Simulation summary

Q: What does LDA on r2SCAN geometries give for the superlattice intrinsic stacking fault (SISF) on (111) in Al₃Sc (Pm-3m) (with a shift of 1/3[-1-12], under 2% compressive biaxial strain in the plane) (remark: the same calculation in r2SCAN missed its lab check)?
A: The planar fault energy is 302 mJ/m².

Task: estimate the HSE06 on r2SCAN geometries result for a Ga atom (bonded to 4 O; to 5 O without the defect; 2.02 Å from the defect) at an O vacancy holding one H (charge +1; as H on metal; the missing O was bonded to 1 In, 1 Ga and 2 Zn; nearest metals Ga at 2.0 Å, Zn at 2.2 Å, Zn at 2.4 Å, In at 3.0 Å and Ga at 3.1 Å) in InGaZnO₄ (amorphous) (remark: such values missed their lab check; a learned potential made the glass).
Answer: ⁷¹Ga quadrupolar coupling constant C_Q 33.6 MHz

Q: What does ωB97X-D3(BJ) give for gaseous NH⁺ (doublet, cation of: imidogen) (remark: a ground state's spin is unsure)?
A: The interatomic distance d(N-H) is 1.080 Å.

Task: estimate the scalar-relativistic r2SCAN result for a single gas-phase pair of neutral Ne and Ru atoms (lowest electronic state found, positive if the Ru end is positive).
Answer: μ at 0.2 Å separation -1.59 D, μ at 0.25 Å separation 0.18 D, μ at 0.3 Å separation 0.00 D, μ at 0.35 Å separation 0.42 D, μ at 0.4 Å separation 0.76 D and μ at 0.45 Å separation 0.85 D

Task: estimate the PBE0-D3(BJ) result for gaseous [WCl5]2 (remark: a ground state's spin is unsure).
Answer: dipole moment 0.00 D, orbital energy of the HOMO -7.28 eV, computed E_LUMO − E_HOMO 2.42 eV, E_ZPVE 38.3 kJ mol⁻¹, entropy at 298 K and standard pressure 614 J/(mol K) and harmonic frequency of the strongest IR band 405 cm^-1

Q: What does LAK on r2SCAN+rVV10 geometries give for MoS₂ (2H polytype, P63/mmc) containing 3.7×10²⁰ P atoms per cm³ on 1% of its S lattice sites (bulk layered crystal, periodic array of neutral dopants, at the undoped r2SCAN+rVV10 lattice, no spin-orbit coupling) (remark: the same calculation in HSE06 missed its lab check)?
A: The Drude optical mass parallel to c for the rigid valence bands of the undoped host with the same number of holes is 0.886 m0 and the rigid-band in-plane (⊥ c) optical effective mass of the undoped host at the same hole density is 0.736 m0.

Task: estimate the PBEsol (partly with r2SCAN force constants) + T-matrix and Boltzmann transport result for interstitial Li in 4H-SiC (P63mc) (4H polytype, charge +1, no free-carrier scattering, averaged over directions) (remark: the same calculation in r2SCAN missed its lab check on dopants that give free carriers; the defect's scattering is probably a little low).
Answer: lattice thermal conductivity (LTC) with 1 × 10^17 defects/cm^3 at room temperature 425 W/(m K), kL (300 K, defect conc. 1e18 cm⁻³) 424 W/(m K), 300 K lattice thermal conductivity at a defect density of 1E19 cm-3 413 W/(m K), lattice thermal conductivity (LTC) with 1 × 10^20 defects/cm^3 at room temperature 345 W/(m K) and phonon heat conductivity for 1 × 10²¹ defects per cubic centimeter at room temperature 198 W/(m K)

Task: estimate the rev-vdW-DF2//r2SCAN+rVV10 result for the reaction InH2* + F* + H2(g) → InH3* + HF(g) at a top In atom (originally bonded to 3 O and 3 F) on fluorinated bixbyite In2O3(111), with 3.4 F per nm² (1.78 nm² cell) (remark: not checked against measurements; a state may be metastable).
Answer: reaction energy of the ligand's uptake 1.45 eV

Q: What does hybrid DFT (HSE06) give for the Fᵢ–C_Si pair in Si (charge 0, spin 1/2, about Cs symmetry, nucleus: Si with 4 Si at 2.33 to 2.39 Å, 2.39 Å from the atom with the most spin, mean of 2 alike) (remark: this charge is never the stable one; probably depends on the cell's size; the isotropic part lacks core polarization)?
A: The ²⁹Si isotropic hyperfine coupling constant is -53.5 MHz and the ²⁹Si dipolar hyperfine coupling T (A∥ = a_iso + 2T) is -2.55 MHz.

Q: What does ωB97M-V//ωB97X-D3(BJ) give for the gas-phase dissociative ionization e⁻ + Co(CO)(NO)(N2) → Co(CO)(NO)⁺ + N2 + 2 e⁻ (remark: not checked against measurements; spin-contaminated)?
A: The thermochemical threshold at 0 K is 7.70 eV.

Q: What does ωB97M-V//r2SCAN+rVV10 give for N₂ on bare, buckled-dimer Si₀.₅Ge₀.₅(100) with p(2×2) periodicity (coverage 0.82 per nm², intact) (remark: the same calculation in r2SCAN+rVV10 missed its lab check; one random arrangement of the alloy)?
A: The adsorption energy (negative if bound) is -0.06 eV.

Task: estimate the r2SCAN+rVV10//rev-vdW-DF2 result for the reaction Zn(C2H5)(dmap)* → Zn(C2H5)* + dmap* on Cu(111) (dmap: 1-dimethylamino-2-propoxide) (remark: the same calculation in rev-vdW-DF2 missed its lab check; DFT didn't follow the whole path).
Answer: energy barrier for the surface reaction from the adsorbed initial state 0.19 eV and Ea,app (from the gas-phase reactant) -1.79 eV

Task: estimate the r2SCAN+rVV10 result for the reaction Ge2H6(g) → GeH3* + GeH3* (dissociative adsorption; GeH3 goes to the Si atom and GeH3 to the As atom) at the two atoms of one dimer (bare Si and bare As) on otherwise H-covered Si(001)-2×1 (2.36 nm² cell).
Answer: R(Ge-Si) in the transition-state geometry, new bond 2.54 Å, R(Ge-As) in the transition-state geometry, new bond 3.76 Å, d(Ge–Ge) at the TS (bond cleaved) 2.57 Å and lower bound on the imaginary mode frequency at the first-order saddle point 66 cm^-1

Task: estimate the RPBE//rev-vdW-DF2 result for HfNI₂ on the mixed hafnium/nitrogen-terminated HfN (100) surface (remark: the same calculation in rev-vdW-DF2 missed its lab check; the program warned about an electronic state).
Answer: formation energy w.r.t. Hf(s) + HI(g) + NH₃(g) + H₂(g) -4.28 eV

Task: estimate the optB88-vdW//rev-vdW-DF2 result for the elementary step CH₃CO* + * → CH₃* + CO* on Mo(111) (remark: the same calculation in rev-vdW-DF2 missed its lab check).
Answer: energy barrier for the surface reaction from the adsorbed initial state 0.71 eV

Task: estimate the transition-state theory on r2SCAN+rVV10 result for the reaction C4H12NSi* + H2 → C4H13NSi + H* at a full inhibitor layer of bis(dimethylamino)dimethylsilane (bound by SiMe2(NMe2)2 → SiC4H12N* + C2H6N*; 1.3 per nm²) on pristine W(110) (1.48 nm² cell, gas at 10 Pa) (remark: this method missed its lab check on layers' densities and losses; the products lie above the transition state; the saddle covers only an earlier part of the step; the saddle may be that of another motion).
Answer: Arrhenius parameter Ea for the rate constant from the adsorbed state at 250 °C 0.19 eV, log10 of the forward prefactor in s⁻¹ at 250 °C, with the adsorbed state as the initial state 10.0, log10 of the forward rate constant from the adsorbed state (s⁻¹) at 250 °C 8.1 and log10 of the reaction probability at 250 °C -10.2

Q: What does hybrid DFT (HSE06) give for the point defect Ta_Hf in ferroelectric orthorhombic HfO₂ (in its lowest form at each charge) (remark: the supercell may bias an open shell's anisotropy; not checked against measurements)?
A: The slope of the defect formation energy versus biaxial strain in the (001) plane (tensile positive) for charge state 0 is 44 meV/% and the strain derivative of the defect formation energy under uniaxial tension along [100], charge state 0 is 9 meV/%.

Task: estimate the ωB97M-V//r2SCAN+rVV10 result for 1,2-ethanedithiol adsorbed on amorphous SiO2 with 4.1 OH per nm² (1.45 nm² cell) (remark: not checked against measurements; one patch of a glass that a learned potential made; the slab has a lower form).
Answer: adsorption energy of the intact molecule, negative when bound -0.88 eV

Q: What does r2SCAN+rVV10+SOC give for In on N's site in free-standing monolayer h-BN (remark: such values missed their lab check)?
A: The donor level (+/0) above Ev is 1.24 eV, the position of the +1/0 defect transition level relative to E_vac is -4.80 eV, the acceptor level (0/−) above Ev is 4.22 eV and the position of the 0/-1 defect transition level relative to E_vac is -1.82 eV.

Q: What does r2SCAN on r2SCAN+rVV10 geometries give for a Cl atom (bonded to Al of the surface; Cl-surface Al 2.13 Å) of the adsorbed product of the step HfCl3* → HfCl2* + Cl* (earlier: HfCl4 dissociates at its bond to Cl) on clean α-Al₂O₃(0001) (coverage 0.73 per nm²) (remark: the product may have lower forms)?
A: The ground-state Bader charge of Cl is -0.82 e, the Cl Bader charge (core-hole state, incl. hole charge) is 0.03 e and the change in adsorbate Bader electron population from the ground state to the core-hole state (overestimates electron transfer) is 0.13.

Q: What does LDA on r2SCAN+rVV10 geometries give for an unsupported (001) nanosheet comprising 8 cationic layers of orthorhombic Pca21-ZrO₂ (polar axis c, with 2 H2O taken up on each face per 27 Å² cell, faces named by its polarization as cut) (remark: not checked against measurements)?
A: The ΔE_bulk of the parent phase relative to the m-phase (P21/c) is 40.1 meV per cation.

Task: estimate the r2SCAN+rVV10 + transition-state theory with a kT/h prefactor result for a regular Hf-O bond near the interface of amorphous HfO2 on amorphous SiO2 (2.1 Å into the amorphous HfO2 from interface 1, total charge 0, reaction: among the atoms of Hf-O + H2O, a step that breaks Hf-O, Hf-O, Hf-O and O-H and forms Hf-O, Hf-O, Hf-O, Hf-O, Hf-O and O-H) (remark: one path at one site in one model; a more direct path may be much lower; not checked against measurements).
Answer: log10(k_forward [s⁻¹]), ZPE included, at 125 °C -14.1, log10(k_forward [s⁻¹]), ZPE included, at 400 °C -2.8, log10 kr (s⁻¹, ZPE-corrected, T = 125 °C) 4.0 and log10 kr (s⁻¹, ZPE-corrected, T = 400 °C) 7.9

Q: What does r2SCAN ΔSCF on r2SCAN+rVV10 geometries give for a C atom (bonded to 3 H and C) of gaseous acetonitrile (MeCN) (isolated molecule)?
A: The EB(C 1s) (E_vac = 0, calibrated to one experimental line) is 292.81 eV, the XPS chemical shift of C 1s vs. C bonded to 4 H in CH₄(g) is 1.97 eV, the initial-state part of BE(C 1s) − BE(1s of C bonded to 4 H in CH₄ gas) is 2.11 eV and the screening contribution to the C 1s binding energy shift with respect to C bound to 4 H atoms in gaseous CH₄ is -0.14 eV.

Q: What does RPBE give for the Σ5 (001) twist grain boundary in fcc Al (remark: not checked against measurements)?
A: The interfacial work of separation is 1.36 J/m^2.